{"compound": "Y2MgNiO6", "space_group": "P21/c", "system": "(100) surface, no spin", "method": "DFT (r2SCAN)", "surface energy [J/m2]": 1.7}
{"compound": "trigonal SnRh3Li2", "space_group": "P-3m1", "system": "(01-12) slab", "method": "r2SCAN+rVV10", "surface energy [J/m2]": 1.7}
{"compound": "cubic TiPdSrBaO6", "space_group": "F-43m", "system": "(211) slab", "method": "r2SCAN+rVV10", "remark": "may be polar", "surface energy [J/m2]": 1.6}
{"compound": "orthorhombic CuYSe2", "space_group": "Pnma", "system": "(101) slab", "method": "DFT (r2SCAN)", "surface energy [J/m2]": 0.4}
{"compound": "tetragonal MoO3", "space_group": "I-42d", "system": "(001) slab", "method": "DFT (r2SCAN)", "surface energy [J/m2]": 0.4}
{"compound": "monoclinic PtNiW", "space_group": "P21/m", "system": "(101) slab, NM calculation", "method": "DFT (r2SCAN)", "surface energy [J/m2]": 2.8}
{"compound": "orthorhombic SnCoHo", "space_group": "Pnma", "system": "(201) slab", "method": "DFT (r2SCAN)", "surface energy [J/m2]": 1.4}
{"compound": "rhombohedral Zn8Cd7GdAsTe7Se8", "space_group": "R3m", "system": "(11-23) slab", "method": "DFT (r2SCAN)", "surface energy [J/m2]": 0.5}
{"compound": "monoclinic AlInSe3", "space_group": "Cc", "system": "(001) slab", "method": "DFT (r2SCAN)", "remark": "perhaps lowered by a distortion", "surface energy [J/m2]": 0.4}
{"compound": "cubic RuHfTe", "space_group": "F-43m", "system": "(111) slab", "method": "r2SCAN+rVV10", "remark": "may be polar", "surface energy [J/m2]": 1.8}
{"compound": "NaCa12BiSn4Te18", "space_group": "P4/mmm", "system": "(110) surface", "method": "DFT (r2SCAN)", "surface energy [J/m2]": 0.3}
{"compound": "Li2Cu2HgZnSnSiS8", "space_group": "P2", "system": "(010) surface", "method": "DFT (r2SCAN)", "remark": "may be polar", "surface energy [J/m2]": 0.8}